At the BEEF-vdW on rev-vdW-DF2 geometries level, an ordered monolayer of the amine C4H11N (R-NH2 → RNH2*, R = butyl) on clean rutile GeO₂(110) (Γ = 3.74 molecules nm⁻², 2/cell) (remark: not checked against measurements; sensitive to the slab's thickness) shows an energy of reaction per attached molecule starting from the unfunctionalised substrate and the gas (negative if downhill) of -1.31 eV.
At the optB86b-vdW on r2SCAN geometries level, vacancy-mediated migration of Au in cubic Al1 Os1 (Pm-3m) (on the Os sublattice, in a pair with one Os vacancy) (remark: the same calculation in r2SCAN missed its lab check; an upper bound) shows an activation energy for diffusion with a frozen-in vacancy concentration of 2.78 eV.